DFT results

Within PBEsol on r2SCAN geometries, vacancy-assisted Ti migration in NiAl (nickel monoaluminide) in Pm-3m, no. 221 (on Al's site, paired with a vacancy of Al) (remark: not checked against measurements) is found to have an E_b(solute–vacancy), with E_b > 0 for attraction of 0.14 eV. a cluster of 6 Au atoms on the clean β-Si3N4(0001) surface (lowest form found, unreacted with the surface) was studied in rev-vdW-DF2 (remark: the same calculation in r2SCAN+rVV10 missed its lab check; the surface is metastable, as it has a lower form), where its per-atom dissociation energy of the supported cluster into isolated adatoms equals 0.61 eV, its detachment energy of one atom to an isolated adatom equals 0.68 eV, its energy per metal atom referenced to the bulk phase of the metal equals 0.28 eV, its mean adsorption energy per atom relative to free atoms (positive = exothermic) equals 3.09 eV, its binding energy relative to separate adsorbed clusters of 4 and 2 atoms (positive if bound) equals 0.34 eV and its binding energy relative to separate adsorbed clusters of 3 and 3 atoms (positive if bound) equals 0.12 eV. Within PBE0-D3(BJ)//ωB97X-D3(BJ), gaseous Mo(iPrCp)H (name: hydrido(isopropylcyclopentadienyl)molybdenum) (remark: not checked against measurements; a ground state's spin is unsure) is found to have a vertical ionisation energy (VIE) of 6.28 eV, an ionization energy (adiabatic) of 6.00 eV, a vertical EA of 0.42 eV, an adiabatic electron affinity of 0.84 eV and a vertical detachment energy of the anion of 1.06 eV. An In atom (bonded to 6 O at 2.14 to 2.62 Å) in amorphous In-Zn oxide (In:Zn = 1:3) (defect-free, quenched sample 2) was studied in HSE06 on r2SCAN geometries (remark: such values missed their lab check, which had only other elements; a learned potential made the glass), where its ¹¹⁵In quadrupolar coupling constant C_Q equals 235 MHz. the gas-phase dissociation HfCl3(OSiMe3)⁻ → HfCl2(OSiMe3)⁻ + Cl was studied in ωB97M-V//ωB97X-D3(BJ) (remark: not checked against measurements), where its energy change on dissociation at 0 K equals 4.98 eV. The reaction RuO4 → RuO3* + O* at a full inhibitor layer of benzenethiol (bound by PhSH → C6H5S* + ½ H2; 2.8 per nm²), less one molecule per cell, on TiN (100), bare (1.78 nm² cell) was studied in rev-vdW-DF2//r2SCAN+rVV10 (remark: not checked against measurements; other bonds change too; the inhibitors move aside, over an unknown barrier), where its E(adsorbed products) − E(separated reactants) equals -6.60 eV. An N atom (in Cl2H2MoNO; bonded to 2 H and Mo; donating an H bond to O) of the adsorbed product of the step O-MoOCl3* + NH3 → O-MoOCl2(NH2)* + HCl (earlier: MoOCl4 binds at O-H and loses Cl as HCl) on α-cristobalite SiO2(101) with 4.9 single silanols per nm² (coverage 0.61 per nm²) was studied in r2SCAN ΔSCF on r2SCAN+rVV10 geometries (remark: not checked against measurements; the product may have lower forms; less sure, as electrons probably drifted into a level that the hole pulls down), where its XPS chemical shift of N 1s vs. N bonded to 3 H in NH3(g) equals -1.20 eV and its N 1s BE shift due to final-state effects, referenced to N with 3 bonded H neighbors in NH3 vapor equals -3.15 eV. A surface Hf atom (bonded to 7 O; 1.6 Å below the adsorbate-free surface's top heavy atom) beside reacted HF (split into F (on Hf) and H (on O)) on hydroxylated monoclinic HfO2 (-111) facet with 2.3 terminal OH and 2.3 μ-OH groups per nm² (coverage 0.76 per nm²) was studied in r2SCAN ΔSCF on r2SCAN+rVV10 geometries (remark: its lab check passed, but had no case like this; its calibration, in a metal, may not carry over; other products may be lower; less sure for a transition metal in a compound), where its E_B(Hf 4f7/2) (adsorbate-free surface E_vac = 0, calibrated to one experimental line) equals 21.63 eV. Within PBE0-D3(BJ) on r2SCAN+rVV10 geometries, the reaction Al-O + H2 → Al-H + H-O of one molecule with one Al-O bond in amorphous-phase Al2O3 (mean over 3 typical bonds) (remark: barely checked against measurements; a learned potential made the glass; probably about 0.2 eV too low, to judge by coupled cluster on molecules; the search is unsure in glasses with a metal; many such bonds gave no path; at some sites the attacked bond doesn't fully break; at some sites a higher saddle may lie on the way) is found to have an E_TS (vs. free gas + empty glass) of 2.54 eV. an isolated pair of neutral Y and Tc atoms (lowest electronic state found, spin-unrestricted) was studied in scalar-relativistic r2SCAN, where its N_α − N_β at R = 1.6 Å equals 0.00, its N_α − N_β at R = 1.8 Å equals 2 and its N_α − N_β at R = 2 Å equals 2. Within rev-vdW-DF2, an ordered monolayer of the alkyne C14H26 (R-C≡CH → RCC* + ½ H2, R = dodecyl) on bare Co(0001) (4.76 molecules per nm², 1 per cell) (remark: not checked against measurements; uncertain by about 0.2 μB) is found to have an adsorption-induced change in the spin magnetic moment of the ferromagnetic slab of -1.4 μB per molecule. Within rev-vdW-DF2 with HSE06 band edges, the point defect Si(Ga) in CuAu-I GaAlAs2 (an ordered alloy, with the pure elements as reservoirs) (remark: not checked against measurements) is found to have a formation energy (E_F = E_g/2) of 0.87 eV and a ground-state defect charge for E_F − E_V = E_g/2 of 1 e.